DFT (r2SCAN) predicts that a (110) slab of SrLa₄Ag₅ (roughly 8 Å in thickness, outermost Ag sites occupied by Cd) has a vacuum work function of 3.26 eV.
r2SCAN+D4 gives the neutral V_{Sb} defect in ordered AlAs₀.₈Sb₀.₂ [Cm] (50-site supercell) a net magnetic moment of the simulation cell (spin only) of 1 μ_B and a max. atomic spin moment ms of 0.105 μ_B.
AM05 predicts that the Zr_{Hf} defect in YHfGe [P4/nmm] (substitution level 1/8) (remark: doubtful: it includes the strain energy of another functional's geometry) has a substitution energy of -0.15 eV.
rev-vdW-DF2 predicts that Mg₂GeO₄ (001) [Fddd] (13.5 Å thick layer) has an ionization potential of 6.93 eV.
optPBE-vdW predicts that MgNi₄O₈ [R3̄m] (remark: not the ground state) has a max. atomic spin moment ms of 1.520 μ_B.
SOGGA predicts that Ge substituting for In in InGaAl2N4 [P-42c] (1 in 4) has a substitution energy of 0.75 eV.
DFT (r2SCAN) predicts that the (110) surface of W2MoGe2Si4 [I4mm] (6.9 Å film) has a vacuum work function of 4.30 eV.
LDA (VWN) predicts that the Cd_{Al} defect (12-fold site) in Mn₃CoAl₄ [P4/mmm] (substitution level 1/16) has a density of states within about 0.4 eV of the Fermi energy of 0.589 states/eV per atom, an electron spin polarization in an energy window around EF of -30.09 %, a net magnetic moment of the simulation cell (spin only) of 28.68 μ_B and a max. atomic spin moment ms of 2.481 μ_B.
DFT (r2SCAN) predicts that the Bi_{Te} defect (next to 2 Ba, 1 Ca and 3 Sr) in BaSr₂CaTe₄ [P2/m] (substitution level 1/16) has an a-axis length of 8.269 Å, a b-axis lattice constant of 4.732 Å, a length of lattice vector c of 8.275 Å, an average distance from the dopant site to its 6 nearest neighbors of 3.412 Å and a relative change in volume per atom of 0.503 %.
DFT (r2SCAN) gives In substituting for Hg (2-fold site) in Hg2OCl [P-1] (1 in 16) (remark: doubtful) a substitution energy of -0.92 eV.
r2SCAN+D3(BJ) gives K₂CdSnS₄ (100) [C2] (17.7 Å thick layer) an EA of 3.78 eV.
DFT (r2SCAN) gives RuPt (112̄0) [R3̄m] (5.4 Å thick layer) a vacuum work function of 4.98 eV.